The etch step (*O)2SiF2 + HCl(g) + NH3(g) → (*O)SiClF2 + *OH + NH3(g) (HCl breaking the Si-O back bond, with NH3 as the proton's relay; once the site has reacted with 1 HF) on SiO₂(101) surface in the α-cristobalite phase with a silanol number of 4.9 OH/nm² (single silanols) (periodic slab with a lateral area of 1.63 nm²) was studied in HSE06-D3(BJ)//r2SCAN+rVV10 (remark: r2SCAN+rVV10 missed its lab check on barriers; a higher saddle may lie on the way; the saddle covers only a later part of the step; the saddle covers only part of the step), where its reverse barrier (from the adsorbed products) equals 0.08 eV.